Formula  Space group  System  Functional  Remark  Result
cubic Y2O3  Ia-3  Cl on O's site, charge +1, atom: Y with 5 O at 2.16 to 2.29 Å and 1 Cl at 2.76 Å, 2.8 Å from the defect  HSE06 ΔSCF on r2SCAN geometries  such values missed their lab check, which had only other elements  Y 3d core-level shift relative to the same site in the perfect crystal 0.58 eV; ΔE<sub>B</sub>(Y 3d) relative to the perfect-crystal Y site average 0.56 eV
Si  -  substitutional Y dopant (Y<sub>Si</sub>), charge +1, atom: Y with 8 Si at 2.69 to 3.34 Å, part of the defect  r2SCAN ΔSCF  such values missed their lab check, which had only other elements; one k-point can split like atoms by about 0.3 eV; less sure, as charge may have moved towards the hole  ΔE<sub>B</sub>(Y 3d) relative to Y_Si (q = -1) 0.51 eV; final-state component of the Y 3d CLS (vs. Y_Si with q = -1) -0.06 eV
a-Y<sub>2</sub>O<sub>3</sub>/a-SiO<sub>2</sub> stack  -  Y atom (bonded to 8 O at 2.11 to 2.94 Å; 0.5 Å into the amorphous Y2O3 from the interface) in a stack  r2SCAN ΔSCF on HSE06 geometries  atoms' shifts narrowly missed their lab check; one small model of the interface  Y 3d CLS vs. mean BE inside a-Y<sub>2</sub>O<sub>3</sub> 0.71 eV
monoclinic ordered Hf<sub>0.5</sub>Zr<sub>0.5</sub>O<sub>2</sub>  #7  Y substituting for Zr (Y<sub>Zr</sub>), polar orthorhombic phase, Hf and Zr in alternate (001) planes, charge -1, atom: Y with 7 O at 2.15 to 2.35 Å, part of the defect  HSE06 ΔSCF on r2SCAN geometries  such values missed their lab check, which had only other elements  ΔE<sub>B</sub>(Y 3d) relative to Y_Hf (q = -1) 0.02 eV